Q: What does DFT-HSE06 give for a lead-for-aluminum substitution (Pb_Al) in 2H-CuAlO₂ (12.5% Pb) (remark: doubtful)?
A: The computed width of the largest electronic gap close to E_F is 0.626 eV, the net magnetic moment of the simulation cell (spin only) is 0.500 μB and the maximum spin magnetic moment on a single atom is 0.141 μB.